DFT results

crystal & space group & case & functional & frequency at 50% cumulative lattice thermal conductivity for 100 nm grains [cm⁻¹] & frequency at 90% cumulative lattice thermal conductivity for 100 nm grains [cm⁻¹] \\
\hline
fluorite-type SrCl₂ & - & temperature: 300 K & r²SCAN+rVV10 & 82 & 161 \\
orthorhombic CrAsSe₃ & Pnma, #62 & temperature: 300 K & r²SCAN+rVV10 & 67 & 127 \\
hexagonal Er₃NiGaS₇ & P6₃, #173 & temperature: 600 K & r²SCAN & 39 & 106 \\
hexagonal La₃BeAlS₇ & P6₃, #173 & temperature: 600 K & r²SCAN & 44 & 202 \\
antifluorite K2O & Fm-3m & at 300 K & r²SCAN & 83 & 162 \\
pyrite-type GeN₂ & - & temperature: 300 K & r²SCAN & 182 & 363 \\
monoclinic Al₂O₃ & C2/m, #12 & temperature: 600 K & r²SCAN & 150 & 552 \\
hexagonal CrSeS & P6₃mc, #186 & temperature: 600 K & r²SCAN+rVV10 & 82 & 138 \\
ZnTaNbO6 & P21212 & at 600 K & r²SCAN & 66 & 334 \\
NaCa2Al2(PO4)2(OH)F4·2H2O & P21/m & at 300 K & r²SCAN & 73 & 219 \\
tetragonal AgInGeSe₄ & I4̄, #82 & temperature: 300 K & r²SCAN+rVV10 & 31 & 62 \\
rhombohedral YBiMg₂O₆ & R3, #146 & temperature: 300 K & r²SCAN & 79 & 157 \\
orthorhombic ordered Mg₀.₇₅Zn₀.₂₅O & Cmmm, #65 & temperature: 600 K & r²SCAN & 237 & 426 \\
hexagonal Cs₃Mo₂Cl₉ & P6₃/mmc, #194 & temperature: 300 K & r²SCAN+U+rVV10 & 28 & 62 \\
ZnSiF6 & R-3 & at 600 K & r²SCAN & 71 & 504 \\
ZrV2Se4 & Cm & at 600 K & r²SCAN & 63 & 134 \\
YZnF5 & C2/c & at 300 K & r²SCAN & 76 & 289 \\
orthorhombic Sr₂CdAs₂ & Cmc2₁, #36 & temperature: 300 K & r²SCAN+rVV10 & 47 & 123 \\
monoclinic CuCr₃O₈ & C2/m, #12 & temperature: 300 K & r²SCAN+U & 99 & 316 \\
SrGaAs & Pnma & at 300 K & r²SCAN+rVV10 & 63 & 130 \\
monoclinic Cs₂Ga₂As₂O & C2/m, #12 & temperature: 300 K & r²SCAN+rVV10 & 47 & 134 \\
trirutile-type Al₂TeO₆ & - & temperature: 600 K & r²SCAN & 151 & 401 \\
orthorhombic ScSbTe₃ & Pnma, #62 & temperature: 300 K & r²SCAN+rVV10 & 44 & 97 \\
orthorhombic AgAlSeS & I2₁2₁2₁, #24 & temperature: 300 K & r²SCAN & 44 & 359 \\